At the r²SCAN level, Co solute at the (112̄2)[11̄00] STGB in hcp Ru (substitutional solute on the Ru site, 4.23 atoms nm⁻²) (remark: the functionals differ on the solute's moment) shows a Co impurity moment of 1.66 μB.
At the PBEsol level, the Σ3 (112) symmetric tilt grain boundary about the [11̄0] axis in CsCl-type NiAl, with Co substituting for Ni (with 2.49 solute atoms per square nanometre) (remark: the solute's site lies off the boundary plane; the functionals differ on the solute's moment) shows a Co impurity moment of 0.00 μB.
At the PBEsol level, cobalt at the Σ5 [001](210) symmetrical tilt grain boundary in fcc iridium (substitutional solute on the Ir site, 1.21 atoms nm⁻²) shows a Co impurity moment of 1.42 μB.
At the LDA level, the fcc Cu Σ13 (320)[001] symmetric tilt GB with Co at the boundary (substitutional solute on the Cu site, 4.34 atoms nm⁻²) (remark: the solute's site lies off the boundary plane) shows a Co impurity moment of 1.45 μB.
According to r²SCAN, the Co-decorated Σ9 (114)[11̄0] symmetric tilt grain boundary in bcc W (substitutional solute on the W site, 4.69 atoms nm⁻²) (remark: the functionals differ on the solute's moment) has a Co impurity moment of 1.26 μB.
According to PBEsol, Co at the Σ11 (113)[11̄0] symmetric tilt grain boundary in fcc Rh (substitutional solute on the Rh site, 2.78 atoms nm⁻²) has a Co impurity moment of 1.67 μB.
At the LDA level, the Σ5 (310)[001] symmetric tilt GB in CsCl-type RuAl with Co on Al sites (with 1.18 solute atoms per square nanometre) shows a Co impurity moment of 1.18 μB.
At the LDA level, Co substituting for Al at the (101)[010] symmetric tilt grain boundary in θ-CuAl2 (1.08 solute atoms per nm²) (remark: a lower structure of the clean boundary exists; the functionals differ on the solute's moment) shows a Co impurity moment of 0.00 μB.